At the the study of a defect in HSE06 (with r2SCAN's lattice and size correction) level, a Ta substitutional on Hf in Ag2BeHfTe4 (space group #111) shows a tantalum donor binding energy below the conduction band edge with the HSE06 hybrid functional of 0.74 eV and a distance of the deepest charge transition level from the closer band edge, calculated with HSE06 of 0.74 eV.